According to RPBE, the La-Pt compound LaPt (Cmcm) (remark: not checked against measurements) has a squared Drude plasma energy (along a) of 24.5 eV², a squared Drude plasma energy (along b) of 18.0 eV² and a squared Drude plasma energy (along c) of 33.1 eV². At the TASK on r2SCAN+rVV10 geometries level, a shorted capacitor of wurtzite Al0.67Sc0.33N (0001) between Al(111) electrodes (8 cation planes thick, ordered alloy with zigzag chains of the rarer cation, fcc Al strained to fit the film, abrupt single-domain model, with 1/3 N removed for each outermost cation at its top interface, polarized away from the top interface) (remark: not checked against measurements) shows an out-of-plane electric field in the film (negative if it opposes the polarization) of 2.3 MV/cm.